Formula & Theory & Remark & Os-P distance to the leaving ligand in the reactant [Å] & Total Wiberg-Mayer bond order to the leaving ligand & Relaxed force constant of the bond that breaks [N/m] & Bader charge on the leaving ligand in the reactant [e] & Electronic dissociation energy to unrelaxed fragments [kJ/mol] \\
\hline
gas-phase reaction Os(PF3)3 → Os(PF3)2 + PF3 & PBE0-D3(BJ) & a ground state's spin is unsure & 2.192 & 0.92 & 255 & -0.05 & 239 \\
gas-phase reaction Os(PF3)5 → Os(PF3)4 + PF3 & PBE0-D3(BJ) & - & 2.250 & 0.72 & 252 & 0.07 & 293 \\